{"compound": "2H-SnS₂", "space_group": "P3̄m1", "system": "Sn-site Ga, doped with 25% gallium and biaxially strained by +1.6% in the (0001) plane", "method": "DFT-LDA", "computed widest gap near the Fermi level [eV]": 0.462, "computed gap between filled and empty levels [eV]": 0.000, "lab value": "undoped SnS2 (CdI2 type, P-3m1): band gap 2.21 eV (single crystal, 300 K, indirect, allowed transitions, optical absorption)"}